DFT results

formula	case	theory	remark	result
a-Si3N4 with 4.3 NH2/nm² and 4.3 NH/nm²	reaction N-H* + HfCp2Cl2 → N-Hf(C5H5)2Cl* + HCl (HfCp2Cl2 = dichlorobis(cyclopentadienyl)hafnium) at a full inhibitor layer of acetylacetone (enol) (bound by Hacac + NH2* → C5H7O2* + NH3; 3.4 per nm²), lateral cell area: 1.16 nm²	optB88-vdW//r2SCAN+rVV10	not checked against measurements; from a constrained structure, not a true saddle; its edge-sharing tetrahedra may be unusually reactive; one patch of a glass that a learned potential made; the slab has a lower form	ΔETS (vs. separated reactants) 8.08 eV; activation barrier from the adsorbed state 9.03 eV; increase in TS energy caused by the inhibitor, relative to the uninhibited surface, each at its best site 8.21 eV
amorphous HfO2 with 6.7 OH per 100 Å² of surface	reaction O-H* + Hf(NMe2)4 → O-Hf(NMe2)3* + HNMe2 (Hf(NMe2)4 = tetrakis(dimethylamido)hafnium) at a full inhibitor layer of methanesulfonic acid (bound by MeSO3H + OH* → CH3SO3* + H2O; 4.2 per nm²), less one molecule per cell,, lateral cell area: 1.19 nm²	ωB97M-V//r2SCAN+rVV10	not checked against measurements; an unconfirmed saddle; one patch of a glass that a learned potential made; the reference layer relaxed to a lower form	ΔETS (vs. separated reactants) -0.83 eV; activation barrier from the adsorbed state 0.17 eV; increase in TS energy caused by the inhibitor, relative to the uninhibited surface, each at its best site 1.29 eV
Cu (111), bare	reaction [C5H7O2]* + Hf(NMe2)4 → NMe2* + [C5H7O2]Hf(NMe2)3* (Hf(NMe2)4 = tetrakis(dimethylamido)hafnium) at a full inhibitor layer of acetylacetone (enol) (bound by Hacac → C5H7O2* + ½ H2; 2.7 per nm²), lateral cell area: 1.48 nm²	r2SCAN+rVV10	not checked against measurements; an unconfirmed saddle	ΔETS (vs. separated reactants) -0.52 eV
clean TiN(100)	reaction [C5H7O2]* + Ru(PhEt)(Et-chd) → [C5H7O2]Ru(PhEt)* + Et-chd (Ru(PhEt)(Et-chd) = (1-ethyl-1,4-cyclohexadiene)(ethylbenzene)ruthenium) at a full inhibitor layer of acetylacetone (enol) (bound by Hacac → C5H7O2* + ½ H2; 3.4 per nm²), lateral cell area: 1.78 nm²	r2SCAN+rVV10	not checked against measurements; from a constrained structure, not a true saddle	ΔETS (vs. separated reactants) 4.48 eV; activation barrier from the adsorbed state 5.18 eV
carbon-doped oxide (SiCOH) with two CH3 for every three Si (amorphous Si27C18O45H54 model)	reaction Si-O + NH3 → Si-NH2 + H-O of one molecule with one Si-O bond, 3-bond average, typical sites	r2SCAN on r2SCAN+rVV10 geometries	barely checked against measurements; the glass is a bond-switching model; probably about 0.2 eV too low, to judge by coupled cluster on molecules	ETS (vs. free gas + empty glass) 1.88 eV; energy barrier relative to the most stable pre-reaction complex at the bond 1.94 eV
hydroxylated monoclinic ZrO2 (-111) surface with a bridging OH density of 4.5 nm⁻²	reaction O-H* + Ru(tmm)(CO)3 → O-Ru(CO)3(tmm·H)* (Ru(tmm)(CO)3 = tricarbonyl(trimethylenemethane)ruthenium) at a full inhibitor layer of 3-hexyne (bound by hexyne + H* → C6H11*; 3.0 per nm²), lateral cell area: 1.33 nm²	ωB97M-V//r2SCAN+rVV10	not checked against measurements; a higher saddle may lie on the way	ΔETS (vs. separated reactants) 3.35 eV; activation barrier from the adsorbed state 3.87 eV; increase in TS energy caused by the inhibitor, relative to the uninhibited surface, each at its best site 2.90 eV
a-SiCN:H with 39 at.% H (modeled as Si36N22C28H54)	reaction Si-CH3 + H2 → Si-H + CH4 of one molecule with one Si-CH3 bond, one site picked for a low-lying TS, d(Si–C) = 1.86 Å, attacked Si bound to 3 N + 1 C, leaving C to 3 H + 1 Si, ∠Si–C–X = 109°, 112°, 113°	r2SCAN+rVV10	barely checked against measurements; the glass is a bond-switching model; other bonds change too; probably about 0.2 eV too low, to judge by coupled cluster on molecules	ETS (vs. free gas + empty glass) 2.57 eV; energy barrier relative to the most stable pre-reaction complex at the bond 2.66 eV
amorphous SiO2 with 4.1 OH per 100 Å² of surface	reaction O-[C5H13O2Si]* + Ru(EtCp)2 → O-Ru(EtCp)* + [C5H13O2Si]EtCp (Ru(EtCp)2 = bis(ethylcyclopentadienyl)ruthenium) at a full inhibitor layer of trimethoxy(propyl)silane (bound by Si(nPr)(OMe)3 + H* → SiC5H13O2* + CH4O; 2.8 per nm²), less one molecule per cell,, lateral cell area: 1.45 nm²	HSE06-D3(BJ)//r2SCAN+rVV10	not checked against measurements; from a constrained structure, not a true saddle; one patch of a glass that a learned potential made; the slab has a lower form	ΔETS (vs. separated reactants) 4.55 eV; activation barrier from the adsorbed state 5.39 eV
non-crystalline silicon oxycarbide containing 9 atom % C but no H (simulation cell Si42C10O64)	reaction Si-C + H2O → Si-OH + H-C of one molecule with one Si-C bond, for a representative 1.89 Å bond between the Si under attack (bound to 2 O, 2 C) and the leaving-group C (bound to 4 Si, at 84°, 103° and 112° to the bond)	r2SCAN+rVV10	barely checked against measurements; the glass is a bond-switching model; probably about 0.2 eV too low, to judge by coupled cluster on molecules	ETS (vs. free gas + empty glass) 2.41 eV; energy barrier relative to the most stable pre-reaction complex at the bond 2.41 eV
W (110), bare	reaction [C5H7O2]* + Ta(NMe2)5 → NMe2* + [C5H7O2]Ta(NMe2)4* (Ta(NMe2)5 = pentakis(dimethylamido)tantalum) at a full inhibitor layer of acetylacetone (enol) (bound by Hacac → C5H7O2* + ½ H2; 2.7 per nm²), less one molecule per cell,, lateral cell area: 1.48 nm²	optB88-vdW//r2SCAN+rVV10	not checked against measurements; from a constrained structure, not a true saddle	ΔETS (vs. separated reactants) 2.26 eV; activation barrier from the adsorbed state 3.45 eV
Mo (110), bare	reaction [C2H5O]* + Ru(tmm)(CO)3 → [C2H5O]Ru(tmm)(CO)2* + CO (Ru(tmm)(CO)3 = tricarbonyl(trimethylenemethane)ruthenium) at a full inhibitor layer of ethanol (bound by EtOH → C2H5O* + ½ H2; 5.9 per nm²), less one molecule per cell,, lateral cell area: 1.54 nm²	r2SCAN+rVV10	not checked against measurements; a lower path may exist; from a constrained structure, not a true saddle; the reference layer relaxed to a lower form; the top may be a constrained point on the way into the layer	ΔETS (vs. separated reactants) 0.59 eV
organosilicate glass (SiCOH) with 25% of its bridges as Si-CH2-Si (Si32C16O48H32 model)	reaction Si-O + HBr → Si-Br + H-O of one molecule with one Si-O bond, one bond selected for low ETS, r = 1.64 Å, θ(Si–O–Si) = 135°, nearest neighbors of attacked Si: 3 O and 1 C, of leaving O: 2 Si	r2SCAN on r2SCAN+rVV10 geometries	barely checked against measurements; the glass is a bond-switching model; probably about 0.2 eV too low, to judge by coupled cluster on molecules	ETS (vs. free gas + empty glass) 1.24 eV; energy barrier relative to the most stable pre-reaction complex at the bond 1.07 eV
amorphous Al2O3 with 7.2 OH per 100 Å² of surface	reaction O-H* + Mo(NMe2)4 → O-Mo(NMe2)3* + HNMe2 (Mo(NMe2)4 = tetrakis(dimethylamido)molybdenum) at a full inhibitor layer of (dimethylamino)trimethylsilane (bound by SiMe3(NMe2) + H* → SiC3H9* + C2H7N; 2.7 per nm²), less one molecule per cell,, lateral cell area: 1.11 nm²	rev-vdW-DF2//r2SCAN+rVV10	not checked against measurements; its electronic state is in doubt; one patch of a glass that a learned potential made; the slab has a lower form	ΔETS (vs. separated reactants) 0.51 eV; activation barrier from the adsorbed state 1.28 eV; increase in TS energy caused by the inhibitor, relative to the uninhibited surface, each at its best site 1.40 eV
Ru (0001), bare	reaction Ru(tmm)(CO)3 → C7H5O3Ru* + H* (by C-H scission; Ru(tmm)(CO)3 = tricarbonyl(trimethylenemethane)ruthenium) at a full inhibitor layer of acetic acid (bound by AcOH → C2H3O2* + ½ H2; 7.6 per nm²), lateral cell area: 1.57 nm²	rev-vdW-DF2//r2SCAN+rVV10	not checked against measurements; from a constrained structure, not a true saddle; the inhibitors move aside, over an unknown barrier	ΔETS (vs. separated reactants) 5.35 eV; activation barrier from the adsorbed state 5.65 eV; increase in TS energy caused by the inhibitor, relative to the uninhibited surface, each at its best site 8.38 eV
Pt (111), bare	reaction MoCl5 → MoCl4* + Cl* at a full inhibitor layer of acetic acid (bound by AcOH → C2H3O2* + ½ H2; 7.2 per nm²), less one molecule per cell,, lateral cell area: 1.67 nm²	r2SCAN+rVV10	not checked against measurements; the inhibitors move aside, over an unknown barrier	ΔETS (vs. separated reactants) -0.22 eV; increase in TS energy caused by the inhibitor, relative to the uninhibited surface, each at its best site 2.88 eV; E(adsorbed products) − E(separated reactants) -0.25 eV
amorphous Ta2O5 with 4.7 OH per 100 Å² of surface	reaction [C5H7O2]* + Ru(tmm)(CO)3 → [C5H7O2]Ru(tmm)(CO)2* + CO (Ru(tmm)(CO)3 = tricarbonyl(trimethylenemethane)ruthenium) at a full inhibitor layer of acetylacetone (enol) (bound by Hacac + OH* → C5H7O2* + H2O; 3.1 per nm²), lateral cell area: 1.27 nm²	r2SCAN+rVV10	not checked against measurements; an unconfirmed saddle; one patch of a glass that a learned potential made; the slab has a lower form	ΔETS (vs. separated reactants) 1.55 eV; activation barrier from the adsorbed state 2.27 eV
borophosphosilicate glass with three B and two P to 14 Si (modelled as Si28B6P4O75)	reaction B-O + HCl → B-Cl + H-O of one molecule with one B-O bond, at one 1.38 Å bond picked as typical, with the attacked B bonded to 3 O, and the leaving O to 1 B and 1 P at an angle of 142° to the bond	r2SCAN on r2SCAN+rVV10 geometries	barely checked against measurements; the glass is a bond-switching model; probably about 0.2 eV too low, to judge by coupled cluster on molecules	ETS (vs. free gas + empty glass) 1.72 eV; energy barrier relative to the most stable pre-reaction complex at the bond 1.64 eV
Si(100)-(2×1), with one H on each dimer atom	reaction Si-H* + MoO2Cl2 → Si-Cl* + MoHO2Cl at a full inhibitor layer of butylphosphonic acid (bound by BuPO3H2 + H* → PC4H10O3* + H2; 5.1 per nm²), 1.18 nm² cell	rev-vdW-DF2//r2SCAN+rVV10	not checked against measurements; a higher saddle may lie on the way; from a constrained structure, not a true saddle; the true top may be higher	ΔETS (vs. separated reactants) 2.54 eV; activation barrier from the adsorbed state 2.82 eV; increase in TS energy caused by the inhibitor, relative to the uninhibited surface, each at its best site 1.99 eV
amorphous TiO2 with 4.1 OH per nm²	reaction O-H* + Ru(tmm)(CO)3 → O-Ru(CO)3(tmm·H)* (Ru(tmm)(CO)3 = tricarbonyl(trimethylenemethane)ruthenium) at a full inhibitor layer of butanethiol (bound by BuSH + OH* → C4H9S* + H2O; 2.7 per nm²), less one molecule per cell,, 1.46 nm² cell	optB88-vdW//r2SCAN+rVV10	not checked against measurements; one patch of a glass that a learned potential made	ΔETS (vs. separated reactants) 0.26 eV; activation barrier from the adsorbed state 1.05 eV; increase in TS energy caused by the inhibitor, relative to the uninhibited surface, each at its best site 0.16 eV; E(adsorbed products) − E(separated reactants) -1.10 eV
Ge(100)-(2×1), with one Cl on each dimer atom	etch step (*Ge)2GeCl2 + Cl(g) → (*Ge)GeCl3 + *Ge• (Cl• breaking the Ge-Ge back bond; once the site has reacted with 1 Cl2), 1.28 nm² cell	rev-vdW-DF2//r2SCAN+rVV10	r2SCAN+rVV10 missed its lab check on barriers; includes the strain of a crowded layer; semilocal DFT tends to lower or remove radicals' barriers; the path was followed in a higher electronic state; without the halogen atom's spin-orbit coupling	apparent activation barrier relative to the separated reactants -0.39 eV